HSE06 + spin-orbit coupling run on HgxCd1−xTe (x = 0.6875)/Hg0.3125Zn0.375Cd0.3125Te heterojunction on CdTe(001) finished: ΔE_c (Hg0.3125Zn0.375Cd0.3125Te relative to Hg0.6875Cd0.3125Te) = 0.534 eV, ΔE_v (Hg0.6875Cd0.3125Te relative to Hg0.3125Zn0.375Cd0.3125Te) = 0.107 eV, theoretical bandgap of Hg0.6875Cd0.3125Te = 0.105 eV, theoretical bandgap of Hg0.3125Zn0.375Cd0.3125Te = 0.746 eV
r²SCAN+rVV10 with HSE06 band edges run on Mo (110)/SrTiO3 (110) stack (remark: this method failed a lab check: a barrier's change between two metals on one substrate) finished: Schottky barrier Φ_n = 0.141 eV, Schottky barrier Φ_p = 3.19 eV
r²SCAN+rVV10 with HSE06 band edges run on Ta2N (10-10)/rhombohedral Ga2O3 (01-12) stack (remark: this method failed a lab check: a barrier's change between two metals on one substrate) finished: Schottky barrier Φ_n = 0.552 eV, Schottky barrier Φ_p = 4.08 eV
r²SCAN run on MgZnBe6O8 (space group I-4m2), (101) surface (remark: may be polar) finished: E_surf = 2.0 J/m²
r²SCAN run on YMgIr(0001) surface (space group P-62m, #189) finished: E_surf = 1.4 J/m²
r²SCAN+rVV10 with HSE06 band edges run on Ti(0001) on SrHfO3(001) (orthorhombic perovskite structure) finished: Schottky barrier Φ_n = 0.966 eV
r²SCAN+rVV10 run on CuCl (110)/Lu2O3 (110) stack finished: work of separation = 1.23 J/m², d_min (film–substrate) = 1.88 Å, interface dipole barrier = 1.97 eV
DD-r²SCANH with spin-orbit coupling run on YBiHf2O8 (space group P2) finished: DD-r²SCANH direct–fundamental gap difference E_g,dir − E_g = 0.00 eV
r²SCAN+rVV10 with HSE06 band edges run on In2O3 (100)/Gd2Ti2O7 (100) heterojunction (remark: 4f levels left out) finished: ΔE_v (In2O3 relative to Gd2Ti2O7) = 0.174 eV, ΔE_c (In2O3 relative to Gd2Ti2O7) = -1.71 eV
r²SCAN+rVV10 with HSE06 band edges run on ZrCl2 (0001)/PtS (100) heterojunction finished: ΔE_v (ZrCl2 relative to PtS) = -0.444 eV, ΔE_c (ZrCl2 relative to PtS) = -0.643 eV
HSE06 + spin-orbit coupling run on Al0.8125Ga0.1875As/MgS on GaAs(110) finished: ΔE_v (Al0.8125Ga0.1875As relative to MgS) = 2.44 eV, theoretical bandgap of Al0.8125Ga0.1875As = 1.96 eV, theoretical bandgap of MgS = 4.53 eV
r²SCAN+rVV10 with HSE06 band edges run on R-3m Bi2Te2Se(0001) on R-3m Bi2Te2S(0001) finished: ΔE_v (Bi2Te2Se relative to Bi2Te2S) = -0.0283 eV, ΔE_c (Bi2Te2Se relative to Bi2Te2S) = 0.0344 eV